| Crystal | System | Method | Remark | Result |
|---|---|---|---|---|
| fluorinated (010)-oriented beta-phase Ga2O3, fluorine areal density 11.6×10¹⁴ cm⁻² | ligand transfer F* + Ga(CH3)3 → CH3* + GaF(CH3)2, which hands CH3 to a top Ga atom (originally bonded to 3 F and 2 O), lateral cell area of 1.37 nm² | r2SCAN+rVV10 | not checked against measurements; the surface is metastable, as it has a lower form | reaction energy before product desorption, relative to the separated reactants -2.60 eV; overall reaction energy for the lowest-energy surface structure found, separated reactants to separated products -0.35 eV |
| amorphous form of InGaZnO4 | O atom (bonded to 1 Ga and 2 Zn; 3.44 Å from the defect) at an O vacancy holding two H (charge 0; as two H on metals; the missing O was bonded to 1 Ga and 2 Zn; nearest metals Zn at 1.5 Å, Zn at 2.7 Å, Zn at 2.8 Å, Zn at 3.5 Å and Ga at 3.5 Å) | HSE06 on r2SCAN geometries | such values missed their lab check; a learned potential made the glass; the structure isn't a minimum in HSE06; includes a lasting rearrangement of the glass | C_Q (e²qQ/h) of ¹⁷O 4.46 MHz |
| amorphous SiO2 slab terminated with 2.1 O-Si(CH3)3 and 2.1 OH per nm² of surface | band of the antisymmetric deformation of CH3 bonded to Si (18 modes per cell), lateral cell size 1.5 nm² | rev-vdW-DF2 | not checked against measurements; one small patch, and a learned potential made the glass | infrared band strength per cell for out-of-plane polarisation 11 km/mol |
| clean (110) facet of Mo | reaction Mo(MeCp)(CO)2(NO) → O* + C8H7MoNO2* (Mo(MeCp)(CO)2(NO) = dicarbonyl(methylcyclopentadienyl)(nitrosyl)molybdenum) at a full inhibitor layer of bis(dimethylamino)dimethylsilane (bound by SiMe2(NMe2)2 → SiC6H17N2* + ½ H2; 2.0 per nm²), less one molecule per cell,, cell footprint 1.54 nm², gas pressure set to 10 Pa | transition-state theory on optB88-vdW//r2SCAN+rVV10 | not checked against measurements; from a constrained structure, not a true saddle; with estimated vibrations | log10 of the backward rate constant (s⁻¹) at 250 °C -12.9; log10 of the reactive sticking coefficient at 250 °C 0.0 |
| gas-phase dissociative ionization e⁻ + 1-C4F8 → C2F5 + C2F3⁺ + 2 e⁻ | parent molecule: octafluoro-1-butene | B2GP-PLYP-D3(BJ)//ωB97X-D3(BJ) | this method's mean absolute error is over its lab check's limit; a ground state's spin is unsure | thermochemical onset at 0 K 14.44 eV |
| β-Si3N4(0001) with 6.0 OH and 6.0 NH per nm², after replacing 0.7 OH per nm² by F | reaction OH(surface) + 1/2 F2(g) → F(surface) + 1/2 O2(g) + 1/2 H2(g), lateral cell area of 1.50 nm² | HSE06//r2SCAN+rVV10 | not checked against measurements; the starting surface has a lower form | integral reaction energy at this coverage, averaged from zero coverage -0.65 eV |
| wurtzite aluminium nitride | interstitial Ga (Ga(i)) diffusion, path: the lowest for long-range travel within one plane, charge +1 | DFT (PBEsol) | a rival form or path lies close; not checked against measurements | ΔVm (> 0 if the migration barrier rises under compression) 1.9 Å³; strain derivative of the migration barrier for biaxial strain in the (001) plane (tensile positive) 6 meV/%; minimum strain derivative of the migration barrier over orientations, uniaxial stress along [100] (tensile strain positive) -9 meV/%; (∂Em/∂ε)_max over orientations, uniaxial stress along [100], tension positive 24 meV/% |
| Si(100)-(2×1), with one H on each dimer atom | reaction Si-H* + MoOCl4 → Si-(MoOCl4·H)*, 1.18 nm² cell | HSE06-D3(BJ)//r2SCAN+rVV10 | not checked against measurements | adsorbed-product state energy with respect to the isolated reactants -0.74 eV |